Computed values

rev-vdW-DF2 predicts that the surface reaction CpAl(N(CH3)2)2(ads) → CpAl(N(CH3)2)(ads) + N(CH3)2(ads) on Al/Ru-terminated RuAl(110) has a d(Al–N) at the transition state for the bond being cleaved of 2.49 angstrom, an abs(ν_imag) at the TS, rigid slab of 304 cm^-1, a net Bader charge of the adsorbate at the transition state of -0.30 e and a ΔZPE‡ (forward) of -0.06 eV.